First-principles data

| compound | symmetry | theory | remark | result |
|---|---|---|---|---|
| Fe6IrGa | R-3m | DFT (r2SCAN) | - | saturation magnetization 2.02 T; Fermi-level spin polarization -29 % |
| orthorhombic Co1 Ni6 V1 | Amm2 | DFT (r2SCAN) | metallic, and in good metals electrons carry most of the heat | K/G 2.06; speed of longitudinal sound waves 6.33 km s⁻¹; transverse wave speed cT 3.43 km s⁻¹; average acoustic velocity 3.83 km s⁻¹; Debye temperature (ΘD) 517 K; minimum phonon thermal conductivity 1.5 W/m·K |
| monoclinic C2 Mg1 O6 Rb1 | C2/c | DFT (r2SCAN) | - | PDOS(EF) of carbon 2p orbitals per eV per atom of C 0.001; PDOS(EF) of oxygen 2p orbitals per eV per atom of O 0.21 |
| monoclinic Ir3 Mg1 Sb3 V2 | Cc | hybrid DFT (HSE06) | - | calculated Eg 1.17 eV |
| monoclinic F8 Rb2 Ru1 | C2/m | hybrid DFT (HSE06) | - | calculated Eg 3.51 eV |
| monoclinic K2 Mg3 O4 | C2/c | r2SCAN shifted to the HSE06 gap | - | optical absorption edge at 1 μm⁻¹ (direct transitions only) 4.81 eV; calculated absorption onset relative to the band gap 0.24 eV; optical absorption edge at 10 μm⁻¹ (direct transitions only) 5.57 eV; direct-transition absorption coefficient α(589 nm) 0.00 per μm; theoretical maximum power conversion efficiency of a 0.5 μm thick solar cell from direct absorption 0.0 % |
| monoclinic Ag1 P1 Se4 | C2/c | r2SCAN+rVV10 | - | distance between the nearest phosphorus and selenium atoms 2.14 Å; distance between the nearest silver and selenium atoms 2.63 Å |
| tetragonal Ru1 Y2 | I4/mcm | DFT (r2SCAN) | - | imaginary dielectric function ε2 (interband only) at 0.5 eV 46; imaginary dielectric function ε2 (interband only) at 0.75 eV 32; imaginary dielectric function ε2 (interband only) at 1 eV 38; imaginary dielectric function ε2 (interband only) at 1.25 eV 33; imaginary dielectric function ε2 (interband only) at 1.5 eV 23; imaginary dielectric function ε2 (interband only) at 2 eV 17 |